* In2GeSe4 (C2/m, No. 12): HSE06 + spin-orbit coupling intrinsic conductivity per relaxation time σ/τ at 300 K along the least conductive axis 3.1e-05 ×10¹⁸ per Ω m s, intrinsic conductivity per relaxation time σ/τ at 600 K along the least conductive axis 0.022 ×10¹⁸ per Ω m s, intrinsic conductivity per relaxation time σ/τ at 900 K along the least conductive axis 0.26 ×10¹⁸ per Ω m s
* DyMgIn (P-62m, No. 189): r2SCAN + spin-orbit coupling (remark: The undoped crystal's own electrons and holes change the coefficient by 10 μV/K or more up to 10²⁰ per cm³ at 300 K, up to 10²¹ at 600 K and up to 10²¹ at 900 K, and the second set's often at heavier doping and lower temperature too. Those values, of which some even have their sign reversed, hang on the overlap, and on giving electrons and holes the same relaxation time. r2SCAN can close a real gap. In the DFT code and without spin-orbit coupling, HSE06 gives these bands no gap) intrinsic electrical conductivity in the a direction divided by the relaxation time at 300 K 40 ×10¹⁸ per Ω m s, intrinsic electrical conductivity in the a direction divided by the relaxation time at 600 K 41 ×10¹⁸ per Ω m s, intrinsic electrical conductivity in the a direction divided by the relaxation time at 900 K 44 ×10¹⁸ per Ω m s, intrinsic σ/τ along c at 300 K 100 ×10¹⁸ per Ω m s, intrinsic σ/τ along c at 600 K 100 ×10¹⁸ per Ω m s, intrinsic σ/τ along c at 900 K 100 ×10¹⁸ per Ω m s
* Sr2Zn2O2TeSe (P3m1, No. 156): HSE06 + spin-orbit coupling intrinsic electrical conductivity in the a direction divided by the relaxation time at 900 K 0.00023 ×10¹⁸ per Ω m s, intrinsic σ/τ along c at 900 K 3.1e-05 ×10¹⁸ per Ω m s
* TaTe4 (P4/mcc, No. 124): HSE06 + spin-orbit coupling electrical conductivity per relaxation time σ/τ of the undoped material at 300 K 130 ×10¹⁸ per Ω m s, electrical conductivity per relaxation time σ/τ of the undoped material at 600 K 130 ×10¹⁸ per Ω m s, electrical conductivity per relaxation time σ/τ of the undoped material at 900 K 130 ×10¹⁸ per Ω m s
* Ga2TeSe2 (I41md, No. 109): r2SCAN + spin-orbit coupling intrinsic electrical conductivity in the a direction divided by the relaxation time at 900 K 6.3e-05 ×10¹⁸ per Ω m s, intrinsic σ/τ along c at 900 K 6.3e-05 ×10¹⁸ per Ω m s
* CdGa4As4S (R3m, No. 160): HSE06 + spin-orbit coupling intrinsic electrical conductivity in the a direction divided by the relaxation time at 600 K 3.2e-05 ×10¹⁸ per Ω m s, intrinsic electrical conductivity in the a direction divided by the relaxation time at 900 K 0.0026 ×10¹⁸ per Ω m s, intrinsic σ/τ along c at 600 K 2.4e-05 ×10¹⁸ per Ω m s, intrinsic σ/τ along c at 900 K 0.0019 ×10¹⁸ per Ω m s
* Sm4N2S3 (C2/m, No. 12): r2SCAN + spin-orbit coupling conductivity-to-relaxation-time ratio (undoped, most conductive direction, 900 K) 0.00079 ×10¹⁸ per Ω m s, undoped σ/τ along the second-best conducting axis at 900 K 0.00059 ×10¹⁸ per Ω m s, intrinsic conductivity per relaxation time σ/τ at 900 K along the least conductive axis 0.00021 ×10¹⁸ per Ω m s
* CuS2F (C2221, No. 20): HSE06 + spin-orbit coupling intrinsic electrical conductivity in the a direction divided by the relaxation time at 300 K 36 ×10¹⁸ per Ω m s, intrinsic electrical conductivity in the a direction divided by the relaxation time at 600 K 38 ×10¹⁸ per Ω m s, intrinsic electrical conductivity in the a direction divided by the relaxation time at 900 K 40 ×10¹⁸ per Ω m s, b-axis electrical conductivity per relaxation time σ/τ of the undoped material at 300 K 86 ×10¹⁸ per Ω m s, b-axis electrical conductivity per relaxation time σ/τ of the undoped material at 600 K 88 ×10¹⁸ per Ω m s, b-axis electrical conductivity per relaxation time σ/τ of the undoped material at 900 K 90 ×10¹⁸ per Ω m s
* Sr2ZnBiP (P21/m, No. 11): r2SCAN + spin-orbit coupling (remark: The undoped crystal's own electrons and holes change the coefficient by 10 μV/K or more up to 10¹⁸ per cm³ at 600 K and up to 10¹⁹ at 900 K, and the second set's often at heavier doping and lower temperature too. Those values hang on the gap, and on giving electrons and holes the same relaxation time. r2SCAN usually makes a gap too narrow. HSE06 gives these bands a gap of 0.68 eV) conductivity-to-relaxation-time ratio (undoped, most conductive direction, 300 K) 0.00087 ×10¹⁸ per Ω m s, conductivity-to-relaxation-time ratio (undoped, most conductive direction, 600 K) 0.20 ×10¹⁸ per Ω m s, conductivity-to-relaxation-time ratio (undoped, most conductive direction, 900 K) 1.5 ×10¹⁸ per Ω m s, undoped σ/τ along the second-best conducting axis at 300 K 0.00021 ×10¹⁸ per Ω m s, undoped σ/τ along the second-best conducting axis at 600 K 0.043 ×10¹⁸ per Ω m s, undoped σ/τ along the second-best conducting axis at 900 K 0.29 ×10¹⁸ per Ω m s
* RbZn4P3 (P4/mmm, No. 123): r2SCAN + spin-orbit coupling (remark: The undoped crystal's own electrons and holes change the coefficient by 10 μV/K or more up to 10¹⁹ per cm³ at 600 K and up to 10²⁰ at 900 K, and the second set's often at heavier doping and lower temperature too. Those values, of which some even have their sign reversed, hang on the gap, and on giving electrons and holes the same relaxation time. r2SCAN usually makes a gap too narrow. HSE06 gives these bands a gap of 0.96 eV) intrinsic electrical conductivity in the a direction divided by the relaxation time at 300 K 0.00081 ×10¹⁸ per Ω m s, intrinsic electrical conductivity in the a direction divided by the relaxation time at 600 K 0.19 ×10¹⁸ per Ω m s, intrinsic electrical conductivity in the a direction divided by the relaxation time at 900 K 1.4 ×10¹⁸ per Ω m s, intrinsic σ/τ along c at 300 K 1.1e-05 ×10¹⁸ per Ω m s, intrinsic σ/τ along c at 600 K 0.0033 ×10¹⁸ per Ω m s, intrinsic σ/τ along c at 900 K 0.032 ×10¹⁸ per Ω m s
* K5CuSb2 (R-3m): r2SCAN + spin-orbit coupling (remark: The undoped crystal's own electrons and holes change the coefficient by 10 μV/K or more up to 10¹⁸ per cm³ at 900 K, and the second set's often at heavier doping and lower temperature too. Those values hang on the gap, and on giving electrons and holes the same relaxation time. r2SCAN usually makes a gap too narrow. HSE06 gives these bands a gap of 1.34 eV) intrinsic electrical conductivity in the a direction divided by the relaxation time at 900 K 0.0034 ×10¹⁸ per Ω m s, intrinsic σ/τ along c at 900 K 0.0038 ×10¹⁸ per Ω m s
* Hg2CdSe2S (Cmc21, No. 36): r2SCAN + spin-orbit coupling (remark: The undoped crystal's own electrons and holes change the coefficient by 10 μV/K or more up to 10¹⁹ per cm³ at 300 K, up to 10¹⁹ at 600 K and up to 10²⁰ at 900 K, and the second set's often at heavier doping and lower temperature too. Those values, of which some even have their sign reversed, hang on the gap, and on giving electrons and holes the same relaxation time. r2SCAN usually makes a gap too narrow. HSE06 gives these bands a gap of 0.54 eV) intrinsic σ/τ along c at 300 K 0.16 ×10¹⁸ per Ω m s, intrinsic σ/τ along c at 600 K 0.77 ×10¹⁸ per Ω m s, intrinsic σ/τ along c at 900 K 1.8 ×10¹⁸ per Ω m s